Calculated properties

- TiPtCuAl (F-43m, No. 216), cell parameters taken from TiNiCuAl: DFT-PBEsol (remark: doubtful) electrical resistivity at 300 K 132 uOhm cm
- TaWMo2N4 (P-3m1): DFT-PBEsol electrical resistivity at 300 K 15 uOhm cm
- SrSi2 (R-3m, No. 166): DFT-r2SCAN electrical resistivity at 300 K 32 uOhm cm
- CaZn2GaSi (I-4m2): DFT-r2SCAN electrical resistivity at 300 K 16 uOhm cm
- TiPt2Ni (I-4m2, No. 119): DFT-PBEsol electrical resistivity at 300 K 23 uOhm cm
- HfZr2C2 (R-3m, No. 166), cell parameters taken from HfTi2C2: DFT-r2SCAN electrical resistivity at 300 K 15 uOhm cm
- Mg2LaPd2 (I4/mmm, No. 139): DFT-PBEsol electrical resistivity at 300 K 15 uOhm cm
- CaGa2 (P63/mmc, No. 194): DFT-PBEsol electrical resistivity at 300 K 25 uOhm cm
- SrCu2Ga3 (P6/mmm, No. 191), cell parameters taken from SrPd2Ga3: DFT-r2SCAN electrical resistivity at 300 K 15 uOhm cm
- CaNiZn4 (P-6m2, No. 187), cell parameters taken from CaNiCu4: DFT-r2SCAN electrical resistivity at 300 K 13 uOhm cm
- TaTiGe (P-62m, No. 189), cell parameters taken from ZrTiGe: DFT-r2SCAN (remark: doubtful) electrical resistivity at 300 K 226 uOhm cm
- Sc3Ru2Cu (P4/mmm, No. 123): DFT-r2SCAN electrical resistivity at 300 K 10 uOhm cm